Relaxed structures from a DFT study of interstitial O near the interface of SiO2 on the polar faces of 4H-SiC

They can include metastable forms and reference structures, such as a clean host or a free molecule. Learned potentials proposed many of the starting structures, and made any amorphous part.

A periodic cell (C182H16O127Si240, charge +2), relaxed in HSE06:
565
Lattice="10.6704 11.089 0 -11.524 11.089 0 -0.8096 0.6209 25.9901" pbc="T T T"
C -0.308 3.708 0.257
C -1.447 2.959 0.429
C 3.609 15.733 0.502
C 4.058 4.664 0.56
C -7.936 7.646 0.628
C 4.48 12.713 0.64
C -1.863 5.996 0.745
C -4.933 6.862 0.703
C 6.148 6.877 0.719
C 3.159 7.639 0.671
C -2.821 9.028 0.703
C 8.255 9.046 0.704
C -8.799 10.602 0.747
C 10.413 11.253 0.725
C -3.551 12.136 0.745
C 7.42 12.079 0.739
C -6.553 12.725 0.664
C 0.528 16.404 0.725
C 1.984 2.453 0.793
C 0.204 8.274 0.794
C -5.797 9.826 0.784
C 5.275 9.812 0.788
C 2.303 10.562 0.765
C -0.673 11.199 0.774
C 1.446 13.478 0.766
C -1.514 14.147 0.804
C -4.488 14.99 0.798
C 6.529 14.976 0.796
C -2.344 17.173 0.808
C -0.25 19.405 0.798
O 1.238 5.494 1.096
Si 3.182 13.992 1.234
Si 2.306 16.958 1.172
Si 2.91 5.945 1.334
Si -3.237 7.33 1.35
Si -6.225 8.098 1.336
Si -4.066 10.335 1.282
Si 6.99 10.297 1.304
Si -7.797 13.996 1.286
Si -5.757 16.239 1.333
Si 5.258 16.237 1.31
Si 1.461 19.934 1.344
Si -2.478 4.34 1.405
Si -0.2 6.614 1.441
Si 4.884 8.1 1.361
Si 1.899 8.844 1.378
Si -1.119 9.505 1.386
Si 4.014 11.046 1.371
Si -7.065 11.053 1.366
Si -10.071 11.793 1.381
Si 1.025 11.762 1.39
Si 9.133 12.431 1.414
Si -4.9 13.27 1.376
Si 6.108 13.251 1.386
Si 0.173 14.682 1.396
Si -2.779 15.423 1.404
Si -0.658 17.694 1.439
Si -3.669 18.423 1.36
Si -1.55 20.613 1.362
Si 0.973 3.8 1.52
Si -1.886 12.46 1.513
C 2.321 16.947 3.123
C -2.354 4.352 3.244
C 2.821 5.876 3.216
C -3.212 7.321 3.224
C -6.219 8.083 3.215
C 4.89 8.09 3.239
C -9.191 8.828 3.227
C -4.06 10.32 3.193
C 7.029 10.324 3.203
C -7.061 11.049 3.241
C 4.03 11.044 3.247
C -10.052 11.787 3.249
C -7.872 14.006 3.195
C 3.189 13.997 3.161
C -5.773 16.218 3.225
C 5.291 16.213 3.201
C -3.642 18.425 3.24
C -1.522 20.639 3.241
C -1.501 1.431 3.258
C 0.657 3.665 3.286
C -0.219 6.585 3.27
C 1.906 8.818 3.251
C -1.094 9.528 3.26
C 1.041 11.767 3.266
C -1.916 12.485 3.342
C -4.916 13.251 3.254
C 6.15 13.252 3.253
C 0.194 14.71 3.269
C -2.778 15.459 3.272
C -0.646 17.68 3.289
Si -4.507 8.582 3.836
Si 1.912 15.228 3.826
Si 4.013 17.446 3.832
Si 0.21 1.911 3.894
Si 2.411 4.153 3.899
Si -0.658 4.872 3.9
Si -3.672 5.607 3.856
Si 4.505 6.37 3.893
Si 1.514 7.096 3.884
Si -1.519 7.824 3.896
Si 6.604 8.587 3.858
Si -7.489 9.32 3.869
Si 3.613 9.322 3.888
Si 0.618 10.044 3.896
Si -2.37 10.763 3.907
Si 8.729 10.774 3.88
Si -5.348 11.528 3.871
Si 5.734 11.526 3.877
Si -8.327 12.279 3.87
Si 2.755 12.28 3.866
Si -0.213 12.998 3.931
Si -3.212 13.734 3.905
Si 7.857 13.725 3.888
Si -6.18 14.491 3.878
Si 4.867 14.49 3.858
Si -1.071 15.949 3.9
Si -4.062 16.699 3.874
Si 1.071 18.178 3.852
Si -1.936 18.914 3.888
Si 0.194 21.134 3.875
C -3.652 5.602 5.736
C -4.503 8.572 5.729
C 6.599 8.58 5.746
C 4.884 14.481 5.747
C 1.92 15.226 5.732
C 4.027 17.444 5.727
C 1.071 18.177 5.742
C 0.2 1.919 5.766
C 2.359 4.139 5.768
C -0.652 4.863 5.761
C 4.476 6.36 5.769
C 1.496 7.082 5.76
C -1.507 7.814 5.767
C -7.486 9.316 5.756
C 3.612 9.313 5.772
C -10.471 10.048 5.763
C 0.624 10.04 5.78
C -2.37 10.762 5.781
C 8.73 10.779 5.758
C -5.35 11.515 5.756
C 5.742 11.516 5.758
C -8.335 12.276 5.761
C 2.759 12.272 5.762
C -0.222 12.997 5.799
C -3.219 13.732 5.778
C 7.871 13.731 5.758
C -6.197 14.483 5.764
C -1.074 15.952 5.773
C -4.069 16.698 5.757
C -1.933 18.916 5.765
Si 0.643 3.64 6.387
Si -2.37 4.369 6.374
Si 2.778 5.863 6.411
Si -0.214 6.59 6.383
Si -3.231 7.336 6.364
Si -6.21 8.077 6.373
Si 4.898 8.087 6.398
Si -9.186 8.811 6.388
Si 1.911 8.813 6.405
Si -1.084 9.542 6.407
Si -4.078 10.285 6.401
Si 7.022 10.294 6.399
Si -7.054 11.034 6.397
Si 4.038 11.039 6.403
Si -10.04 11.772 6.399
Si 1.058 11.77 6.413
Si -1.939 12.493 6.394
Si 9.155 12.5 6.382
Si -4.926 13.233 6.392
Si 6.157 13.237 6.381
Si -7.893 13.986 6.411
Si 3.184 13.993 6.395
Si 0.218 14.729 6.387
Si -2.785 15.46 6.384
Si -5.774 16.211 6.389
Si 5.3 16.21 6.364
Si 2.337 16.944 6.386
Si -0.637 17.682 6.373
Si -3.648 18.431 6.373
Si -1.508 20.638 6.394
C -2.362 4.365 8.242
C -5.368 5.122 8.239
C -0.208 6.589 8.247
C -3.232 7.339 8.232
C 9.156 12.492 8.247
C -0.634 17.682 8.243
C -3.654 18.433 8.24
C 0.649 3.638 8.254
C 2.767 5.853 8.292
C -6.207 8.074 8.261
C 4.895 8.078 8.279
C -9.187 8.809 8.273
C 1.912 8.805 8.285
C -1.082 9.541 8.283
C -4.079 10.286 8.286
C 7.022 10.293 8.284
C -7.058 11.03 8.286
C 4.039 11.031 8.291
C -10.043 11.773 8.282
C 1.057 11.768 8.295
C -1.942 12.486 8.26
C -4.936 13.221 8.266
C 6.158 13.225 8.256
C -7.902 13.982 8.295
C 3.19 13.984 8.286
C 0.223 14.726 8.259
C -2.785 15.454 8.254
C -5.787 16.21 8.258
C 2.336 16.94 8.277
C -1.508 20.638 8.273
Si -1.053 3.114 8.85
Si -1.932 6.122 8.826
Si -4.523 14.952 8.847
Si 6.567 14.956 8.836
Si -2.354 17.212 8.829
Si 1.058 5.355 8.918
Si -4.931 6.84 8.89
Si -7.905 7.575 8.916
Si 3.196 7.578 8.93
Si 0.202 8.309 8.908
Si -2.798 9.052 8.906
Si -5.785 9.791 8.925
Si 5.316 9.797 8.931
Si -8.762 10.533 8.914
Si 2.336 10.533 8.924
Si -11.757 11.277 8.906
Si -0.659 11.274 8.915
Si -3.643 12.012 8.923
Si 7.453 12.018 8.917
Si 4.459 12.751 8.945
Si -9.609 13.499 8.929
Si 1.487 13.499 8.931
Si -1.477 14.201 8.855
Si -7.48 15.706 8.931
Si 3.609 15.706 8.921
Si 0.63 16.444 8.914
Si -5.35 17.931 8.901
Si -0.225 19.4 8.899
Si -3.22 20.146 8.905
Si -6.633 12.746 8.951
C -1.04 3.099 10.704
C -1.932 6.125 10.668
C -1.466 14.185 10.71
C -4.535 14.939 10.69
C 6.56 14.942 10.681
C -2.356 17.214 10.672
C 1.056 5.347 10.819
C -4.929 6.835 10.781
C -7.901 7.573 10.817
C 3.199 7.573 10.826
C 0.197 8.298 10.79
C -2.799 9.048 10.794
C -5.785 9.788 10.824
C 5.315 9.792 10.828
C -8.767 10.531 10.797
C 2.331 10.529 10.805
C -11.761 11.282 10.792
C -0.664 11.278 10.8
C -3.641 12.014 10.827
C 7.457 12.019 10.821
C -9.612 13.505 10.827
C 1.485 13.503 10.831
C -7.48 15.703 10.828
C 3.615 15.702 10.822
C 0.629 16.436 10.818
C -5.352 17.925 10.789
C -0.229 19.39 10.784
C -3.223 20.141 10.793
C -6.639 12.743 10.87
C 4.457 12.745 10.867
Si -2.362 4.359 11.091
Si -2.785 15.447 11.096
Si -5.323 5.097 11.389
Si -0.255 6.565 11.398
Si -3.213 7.302 11.387
Si -9.197 8.805 11.416
Si 1.9 8.804 11.422
Si -1.082 9.546 11.397
Si -4.074 10.283 11.442
Si 7.026 10.286 11.441
Si -10.049 11.77 11.407
Si 1.048 11.769 11.413
Si -5.745 16.186 11.394
Si -0.68 17.655 11.396
Si -3.635 18.393 11.39
Si -1.506 20.638 11.393
Si -1.506 1.431 11.454
Si 0.607 3.626 11.459
Si 2.769 5.848 11.46
Si -6.194 8.064 11.465
Si 4.907 8.066 11.47
Si -7.073 11.001 11.482
Si 4.024 11.004 11.484
Si -1.933 12.518 11.46
Si -4.913 13.256 11.457
Si 6.183 13.259 11.451
Si -7.918 13.994 11.505
Si 3.177 13.994 11.505
Si 0.18 14.714 11.461
Si 2.341 16.937 11.455
C -2.355 4.338 12.812
C -2.78 15.428 12.817
C -5.277 5.081 13.266
C -0.284 6.531 13.293
C -3.195 7.268 13.278
C -9.217 8.798 13.287
C 1.879 8.796 13.29
C -1.081 9.557 13.261
C -4.075 10.279 13.326
C 7.024 10.282 13.325
C -10.045 11.769 13.26
C 1.05 11.766 13.267
C -5.701 16.172 13.269
C -0.708 17.622 13.292
C -3.618 18.36 13.28
C -1.504 20.65 13.258
C -1.511 1.454 13.425
C 0.566 3.627 13.405
C 2.787 5.859 13.36
C -6.176 8.054 13.403
C 4.923 8.057 13.406
C -7.077 10.979 13.4
C 4.018 10.981 13.4
C -1.939 12.541 13.432
C -4.899 13.266 13.383
C 6.197 13.268 13.379
C 0.139 14.714 13.41
C 2.361 16.948 13.356
C -7.938 14.012 13.46
C 3.157 14.009 13.464
Si -0.902 4.793 13.841
Si -3.457 5.436 13.788
Si -1.5 7.813 13.842
Si -1.326 15.883 13.845
Si -3.881 16.527 13.792
Si -1.922 18.905 13.84
Si -2.739 2.882 13.871
Si -6.539 6.297 13.923
Si 4.559 6.298 13.922
Si 1.421 7.072 13.894
Si -10.476 10.048 13.879
Si 0.617 10.044 13.881
Si -2.367 10.773 13.931
Si 8.733 10.776 13.927
Si -3.165 13.972 13.876
Si 0.997 18.162 13.891
Si 0.227 1.874 13.99
Si 2.248 4.195 14.041
Si -4.432 8.525 13.958
Si 6.67 8.527 13.959
Si -7.541 9.213 14.033
Si 3.556 9.215 14.031
Si -5.353 11.517 13.964
Si 5.742 11.518 13.96
Si -8.36 12.237 13.96
Si 2.732 12.234 13.972
Si -0.201 12.961 13.998
Si -6.171 14.504 13.96
Si 4.923 14.503 13.96
Si 1.821 15.286 14.04
C -2.375 4.407 15.128
C -2.8 15.498 15.132
H 1.256 7.143 15.34
H 0.835 18.234 15.337
O 4.795 6.155 15.549
O -1.557 7.938 15.471
O -10.424 10.215 15.521
O 0.662 10.201 15.524
O -1.973 19.034 15.467
O 0.427 1.657 15.649
O -6.3 6.157 15.55
O -4.104 8.555 15.586
O 7.003 8.559 15.586
O -7.776 8.929 15.648
O 3.316 8.936 15.644
O -2.362 10.505 15.56
O 8.741 10.511 15.556
O -5.466 11.52 15.579
O 5.615 11.525 15.572
O -8.571 12.118 15.588
O 2.516 12.103 15.601
O -6.006 14.714 15.588
O 5.082 14.713 15.589
O 1.99 4.472 15.657
O -0.002 12.736 15.657
O 1.565 15.569 15.654
Si -2.609 8.995 16.123
Si -3.025 20.089 16.121
H -2.392 4.447 16.213
Si -9.994 11.633 16.213
Si 1.09 11.614 16.225
H -2.817 15.539 16.217
Si -6.336 15.997 16.516
Si 4.753 15.996 16.519
H -0.7 1.742 17.082
Si 2.404 5.124 17.09
O 2.44 6.735 17.074
Si -8.04 8.237 17.107
Si 3.076 8.228 17.098
Si -5.311 11.819 17.143
Si 5.789 11.814 17.135
H -1.128 12.838 17.084
Si 1.966 16.216 17.092
O 1.999 17.83 17.086
O -4.079 12.84 17.324
O 7.012 12.852 17.295
O -7.642 15.648 17.4
O 3.447 15.657 17.405
O -4.833 5.253 17.661
O -2.349 8.925 17.692
O -6.641 12.535 17.745
O -5.254 16.359 17.651
O -2.757 20.018 17.687
O -6.591 8.178 17.804
O 4.543 8.16 17.757
O 6.092 10.379 17.831
O 1.184 11.445 17.828
O -9.877 11.494 17.815
O 4.46 12.503 17.767
O -1.091 1.518 17.937
O -5.044 10.386 17.86
O -1.509 12.612 17.942
O -9.041 9.089 18.051
O 2.08 9.064 18.063
O 1.52 4.59 18.338
O 1.074 15.659 18.321
Si -2.919 13.218 18.38
Si 8.166 13.215 18.36
O -2.39 3.746 18.507
O -2.819 14.838 18.512
Si 5.588 9.042 18.597
Si -5.535 9.052 18.637
O -2.164 6.449 18.7
O -2.572 17.537 18.689
Si -2.728 7.956 18.921
Si -9.628 10.316 18.927
Si 1.457 10.271 18.94
Si -3.126 19.045 18.917
O -4.336 8.043 19.026
O -4.736 19.139 19.023
Si -6.962 13.294 19.141
Si 4.118 13.271 19.154
Si -5.646 16.115 19.244
Si -5.233 5.004 19.251
O -8.52 13.691 19.287
O 2.558 13.67 19.266
O 5.051 14.537 19.42
O -6.031 14.56 19.411
Si -2.418 5.043 19.471
Si -2.833 16.138 19.476
Si 1.893 3.697 19.647
Si 1.453 14.774 19.636
O 0.076 9.932 19.711
O 7.717 12.5 19.745
H -6.701 17.005 19.721
H 4.39 16.987 19.734
O -0.363 21.115 19.659
O -3.344 12.508 19.774
O 4.85 9.534 19.93
O -6.226 9.543 20.001
O -3.885 5.196 20.134
O -8.585 10.648 20.145
O -4.304 16.31 20.128
O 0.534 2.978 20.159
O 2.492 10.62 20.156
O 0.1 14.069 20.178
O -2.082 8.546 20.266
O -6.559 12.24 20.288
O 4.502 12.222 20.317
O -2.456 19.632 20.251
O -1.324 4.816 20.64
Si 4.042 10.715 20.64
O -1.746 15.91 20.644
Si -7.041 10.754 20.662
Si -1.035 9.623 20.839
Si -1.438 20.748 20.803
O 2.41 4.627 20.909
O 2.003 15.718 20.867
Si -0.526 3.541 21.244
Si 8.216 12.203 21.239
O -1.856 10.929 21.324
O 9.204 10.923 21.305
Si -2.844 12.217 21.271
Si -0.945 14.655 21.278
O -1.568 2.406 21.683
O -1.973 13.508 21.732
O 0.984 6.623 21.835
O 0.626 17.76 21.759
O -0.351 8.907 22.142
O -0.659 20.092 22.069
Si 1.611 5.172 22.207
O 4.522 10.558 22.184
O -6.595 10.677 22.224
O -4.17 11.998 22.203
O 6.888 12.011 22.181
Si 1.217 16.302 22.16
O 0.371 4.132 22.489
O -0.022 15.277 22.48
Si 0.09 7.529 22.819
Si -0.231 18.704 22.75
Si -5.482 11.532 23.046
Si 5.58 11.472 23.007
O -1.243 6.621 23.216
O -1.559 17.877 23.212
O 2.098 16.538 23.503
O 2.454 5.428 23.577
O 4.674 12.594 23.705
O -2.896 4.316 23.82
O -6.295 12.683 23.814
O 0.721 18.973 24.044
O -2.722 15.568 24.137
O -1.741 1.926 24.233
Si -1.996 5.637 24.215
O 1.015 7.8 24.15
O -6.051 6.022 24.31
O 3.847 8.134 24.307
O -7.172 8.244 24.293
O 6.62 8.246 24.298
O -4.434 8.268 24.29
O 2.268 10.045 24.334
O -8.824 10.127 24.319
O -4.96 10.676 24.31
O 6.156 10.654 24.271
O -0.031 11.255 24.344
O -11.145 11.45 24.305
O -1.781 13.14 24.343
O -7.388 14.808 24.294
O 3.74 14.784 24.266
O -6.48 17.088 24.33
O -2.408 10.394 24.355
O -8.88 12.7 24.388
O 2.175 12.653 24.385
O -2.807 21.396 24.36
Si -1.948 16.979 24.485
Si -7.866 16.271 24.637
Si 3.243 16.255 24.604
Si 3.641 13.268 24.727
Si -2.85 2.963 24.781
Si -5.802 7.541 24.822
Si 5.269 7.519 24.84
Si 2.349 8.505 24.79
Si -8.687 8.581 24.764
Si -3.807 9.701 24.837
Si 7.284 9.662 24.835
Si 9.549 11.638 24.85
Si -7.418 13.298 24.763
Si 1.466 11.308 24.909
Si -9.641 11.373 24.89
Si -1.487 11.648 24.899
Si -2.742 14.229 25.071
O -0.779 4.941 25.151
O -2.746 6.57 25.307
O 6.581 13.11 25.306
O -0.545 16.759 25.311
O -4.089 13.245 25.364
O -2.975 17.882 25.368
H 1.106 3.132 25.691
H -0.626 8.886 25.69
H 4.45 10.436 25.685
H -6.635 10.458 25.681
H 0.552 14.108 25.662
H -5.276 15.603 25.694
H 5.736 15.602 25.693
H -1.076 19.966 25.694
